Formula	Space group	Method	Result
orthorhombic TaTiN$_2$	Imm2	SCAN	density of states within about 0.2 eV of the Fermi level 0.645 states/eV per atom; mean Fermi velocity 2.540 10⁵ m/s
orthorhombic HfZrW$_2$Mo$_2$	Imm2	PBE	density of states within about 0.2 eV of the Fermi level 0.488 states/eV per atom